Simulation summary

| formula | space group | case | method | result |
|---|---|---|---|---|
| Ge1 La1 Zn3 | Fmm2, no. 42 | - | r2SCAN+SOC | near-Fermi-level density of states (DOS, window half-width ≈ 0.4 eV) 0.258 states/eV per atom |
| Ir3 S8 | R-3, no. 148 | chlorine incorporated on the sulfur sublattice (Cl_S) (4-fold site), 1 of 24 replaced | r2SCAN | a-axis lattice constant 8.025 Å; c-axis length 9.965 Å; average distance from the dopant site to its 4 nearest neighbors 2.505 Å; relative change in volume per atom 0.917 % |
| Al1 Ga2 Ru3 | Cmmm, no. 65 | (010)-oriented surface, 6.3 Å thick film | r2SCAN | electron work function 4.63 eV |
| Bi2 Sb4 Se4 Te5 | Cm, no. 8 | two-dimensional crystal, 1-layer-thick film | rVV10 | formation energy -0.12 eV/atom |
| In3 Ni2 | P-3m1, no. 164 | scandium incorporated on the nickel sublattice (Sc_Ni), 16.7% Sc doping | r2SCAN | a-axis lattice constant 4.508 Å; c-axis length 5.391 Å; average distance from the dopant site to its 11 nearest neighbors 2.870 Å; relative change in volume per atom 7.832 % |
| Ge3 La1 Pt1 | I4mm, no. 107 | hafnium incorporated on the lanthanum sublattice (Hf_La), 1 of 5 replaced | PBEsol | near-Fermi-level density of states (DOS, window half-width ≈ 0.4 eV) 0.329 states/eV per atom |
| Bi1 P1 Sr2 Zn1 | P2_1/m, no. 11 | - | N12 | minimum optical phonon frequency ω_min at the Γ point (imaginary modes negative) 33.98 cm-1 |
| Fe4 Ge1 | - | (110)-oriented film, ca. 9 Å thick, outermost iron exchanged for osmium | PBEsol | mean nearest-neighbour (NN) spacing 2.437 Å; z_max − z_min of the atomic positions 7.653 Å; substituent–host nearest-neighbor distance in the film 2.450 Å |